Simulation summary

r2SCAN gives Sc2GaAlN4 [P2/m] (ε_[100] = -1%, uniaxial) a length of lattice vector a of 5.200 angstrom, a unit cell dimension b of 3.090 angstrom, a unit cell dimension c of 5.327 angstrom, a volumetric mass density of 4.987 g/cm³, an average nearest-neighbor distance of 2.121 angstrom and a distance from scandium to the closest atom in its first coordination shell of 2.174 angstrom.